Computed values

Br6 Fr2 Li1 Pu1 in Fm-3m by r2SCAN+U → nearest neighbours (Li–Br) 2.77 Å, nearest neighbours (Pu–Br) 2.87 Å, nearest neighbours (Fr–Br) 3.99 Å
Br6 In1 Np1 Pb1 in P-31c by r2SCAN+rVV10 → nearest neighbours (Np–Br) 2.90 Å, nearest neighbours (Pb–Br) 3.02 Å, nearest neighbours (In–Br) 3.25 Å
Ga1 Mg14 V1 in Amm2 by r2SCAN → nearest neighbours (Mg–V) 3.00 Å, nearest neighbours (Mg–Ga) 3.01 Å, nearest neighbours (Mg–Mg) 3.05 Å
Cu3GaGe in Pmmn by r2SCAN → nearest neighbours (Cu–Ge) 2.39 Å, nearest neighbours (Cu–Ga) 2.45 Å